4H-SiC (P63mc), W on Si's site, 4H polytype, quasi-cubic (k) Si site, charge +2, no free-carrier scattering, averaged over directions | PBEsol (partly with r2SCAN force constants) + T-matrix and Boltzmann transport (remark: the same calculation in r2SCAN missed its lab check on dopants that give free carriers; the defect's scattering is probably a little low; rough, as it's largely extrapolated to long waves; from a small supercell, whose images affect the defect strongly) | κL at 300 K with 1 × 10²¹ defects/cm³ 34.3 W m⁻¹ K⁻¹